DFT results

r²SCAN gives trigonal Ca2VO3 (space group P-3m1) a density of 4.07 g/cm³, an energy above competing phases of 34 meV/atom and a cohesive energy of 5.76 eV/atom.
r²SCAN predicts that La3Pd6Ga2 (space group Im-3m) has a bulk modulus of 78 GPa.
r²SCAN predicts that orthorhombic BaSrAuSi3 (space group Cmme) has a density of 5.63 g/cm³, a cohesive energy of 4.22 eV/atom and a states at Fermi level of 0.146 per eV per atom.
r²SCAN predicts that tetragonal Sc5MgAl4 (space group P4/mmm) has a spin polarisation of the current, negative for the minority spin of 0.00 %, a lowest plasma frequency of any direction of 2.29 eV, a highest plasma frequency of any direction of 3.32 eV, a resistivity times mean free path of 21.7 10⁻¹⁶ Ω m², a resistivity times mean free path, along the best axis of 17.4 10⁻¹⁶ Ω m² and a resistivity times mean free path, along the worst axis of 43.5 10⁻¹⁶ Ω m².
r2SCAN with the coupling to phonons predicts that L12 ScAl3 has a Sommerfeld coefficient γ in r2SCAN, with any correction for spin-orbit coupling of 3.30 mJ/(mol K²).
r²SCAN predicts that tetragonal SmCoSi (space group P4/nmm) (spin polarisation off) has a volume of 19 Å³ per atom.
r²SCAN predicts that tetragonal CuAlGeSe4 (space group I-4) has a density of 4.85 g/cm³, an energy above competing phases of -4 meV/atom and a cohesive energy of 3.64 eV/atom. In the lab, CuAlGeSe4 (tetragonal) shows a density of 4.75 g/cm³ (experimental density).
r²SCAN predicts that orthorhombic Gd3AlO6 (space group Cmc2_1) (remark: the magnetic order is undecided) has a largest atomic moment of 6.86 μB, a magnetisation of 0.60 T and a lead of parallel spins over the best other order of -3 meV per magnetic atom.
BSE on r2SCAN predicts that orthorhombic NOF (space group P2_12_12_1) has a linear dichroism of the N K edge of 13.84 Mb and a depth of the N K edge's first peak under the conduction band by the Bethe-Salpeter equation of 8.4 eV.
r2SCAN+U, with HSE06's ε∞ predicts that Nb4VO12 (space group P1) has a highest vibration at Γ, with the longitudinal shift of 976 cm⁻¹.
Boltzmann equation in r2SCAN+rVV10, with S's mass set to 79 predicts that rhombohedral Sb2Te2S (space group R-3m) (temperature: 300, mass of: S, mass: 79.0) has a mean lattice thermal conductivity at 300 K by the Boltzmann equation in r2SCAN, with one element's mass changed of 1.39 W/(m K), a lattice thermal conductivity in its best direction at 300 K by the Boltzmann equation in r2SCAN, with one element's mass changed of 1.85 W/(m K), a lattice thermal conductivity in its worst direction at 300 K by the Boltzmann equation in r2SCAN, with one element's mass changed of 0.47 W/(m K), a ratio of the best direction's lattice thermal conductivity to the worst's at 300 K by the Boltzmann equation in r2SCAN, with one element's mass changed of 3.90, a mean lattice thermal conductivity with one isotope of each element at 300 K by the Boltzmann equation in r2SCAN, with one element's mass changed of 1.39 W/(m K) and a mean width of the phonons, as a share of their frequency, at 300 K by the Boltzmann equation in r2SCAN, with one element's mass changed of 6.60 %.
HSE06, on the structure from r2SCAN+rVV10 predicts that AgAl3As2Te2 (space group P-4m2) has an electronic permittivity in HSE06 of 7.74.
r2SCAN, from the optical spectrum predicts that orthorhombic ErZn2 (space group Imma) has a plasma energy of the free electrons of 4.39 eV.
isotropic Eliashberg theory in r2SCAN predicts that Sc2Nb3Ge3 (space group Amm2) has a superconducting temperature by isotropic Eliashberg theory in r2SCAN, with any correction for spin-orbit coupling of 0.2 K.
r²SCAN predicts that rhombohedral Mg2Pd3In3 (space group R-3m) has a lowest plasma frequency of any direction of 5.23 eV, a highest plasma frequency of any direction of 6.68 eV, a plasma frequency along a of 6.68 eV, a plasma frequency along b of 6.68 eV, a plasma frequency along c of 5.23 eV and a root-mean-square Fermi velocity of 8.97 10⁵ m/s.
HSE gives rhombohedral ZnAlAsSe (space group R3m) a calculated band gap of 2.4 eV.